DFT results

[DFT-r2SCAN] Ba2MgAl3Ge4 in P-4m2: reflection dip wavelength λ_dip = 630 nm, reflectance at the local minimum of the reflection spectrum = 45 %
[DFT-r2SCAN] CaMo6Se8 in R-3: reflection dip wavelength λ_dip = 460 nm, reflectance at the local minimum of the reflection spectrum = 37 %
[DFT-r2SCAN] WMo2Cr3 in Cmmm: reflection dip wavelength λ_dip = 430 nm, reflectance at the local minimum of the reflection spectrum = 57 %
[DFT-r2SCAN] HfNbC2 in R-3m: reflection dip wavelength λ_dip = 600 nm, reflectance at the local minimum of the reflection spectrum = 28 %
[DFT-r2SCAN] VRuGe in P-3m1: reflection dip wavelength λ_dip = 530 nm, reflectance at the local minimum of the reflection spectrum = 52 %
[DFT-r2SCAN] Lu3TlC in Pm-3m: reflection dip wavelength λ_dip = 450 nm, reflectance at the local minimum of the reflection spectrum = 41 %
[r2SCAN+rVV10] La4AsSe3 in Pm-3m: reflection dip wavelength λ_dip = 660 nm, reflectance at the local minimum of the reflection spectrum = 11 %
[DFT-r2SCAN] CaPtGa in P63/mmc: reflection dip wavelength λ_dip = 600 nm, reflectance at the local minimum of the reflection spectrum = 53 %
[DFT-r2SCAN] Ta4GeSiC2 in P-6m2: reflection dip wavelength λ_dip = 700 nm, reflectance at the local minimum of the reflection spectrum = 53 %
[DFT-r2SCAN] Y3Sc4Rh4 in Immm: reflection dip wavelength λ_dip = 480 nm, reflectance at the local minimum of the reflection spectrum = 42 %
[DFT-r2SCAN] ScAg2Zn in F-43m: reflection dip wavelength λ_dip = 420 nm, reflectance at the local minimum of the reflection spectrum = 33 %
[DFT-r2SCAN] Nb5Sb in Cmmm: reflection dip wavelength λ_dip = 440 nm, reflectance at the local minimum of the reflection spectrum = 50 %
[DFT-r2SCAN] BaSrZn2 in P4/mmm: reflection dip wavelength λ_dip = 650 nm, reflectance at the local minimum of the reflection spectrum = 61 %
[DFT-r2SCAN] Sr3Pt2Au2Ge4 in Immm: reflection dip wavelength λ_dip = 610 nm, reflectance at the local minimum of the reflection spectrum = 46 %
[DFT-r2SCAN] Mo3Ir5 in Amm2: reflection dip wavelength λ_dip = 550 nm, reflectance at the local minimum of the reflection spectrum = 60 %
[DFT-r2SCAN] SrCo2Al9 in I41/amd: reflection dip wavelength λ_dip = 460 nm, reflectance at the local minimum of the reflection spectrum = 53 %
[DFT-r2SCAN] ZrNi4Ga in F-43m: reflection dip wavelength λ_dip = 570 nm, reflectance at the local minimum of the reflection spectrum = 50 %
[DFT-r2SCAN] LaSc5Ru6 in Immm: reflection dip wavelength λ_dip = 440 nm, reflectance at the local minimum of the reflection spectrum = 41 %
[DFT-r2SCAN] LiCaGe in Pnma: reflection dip wavelength λ_dip = 530 nm, reflectance at the local minimum of the reflection spectrum = 27 %
[DFT-r2SCAN] BaSrPd2P2 in P-3m1: reflection dip wavelength λ_dip = 530 nm, reflectance at the local minimum of the reflection spectrum = 35 %
[DFT-r2SCAN] YScZnGa in F-43m: reflection dip wavelength λ_dip = 470 nm, reflectance at the local minimum of the reflection spectrum = 49 %
[DFT-r2SCAN] Y3Ga4Al7 in C2/m: reflection dip wavelength λ_dip = 480 nm, reflectance at the local minimum of the reflection spectrum = 62 %
[DFT-r2SCAN] LaFeCoB2 in I-4m2: reflection dip wavelength λ_dip = 460 nm, reflectance at the local minimum of the reflection spectrum = 36 %
[DFT-r2SCAN] TaV5Mo4 in P4/mmm: reflection dip wavelength λ_dip = 420 nm, reflectance at the local minimum of the reflection spectrum = 54 %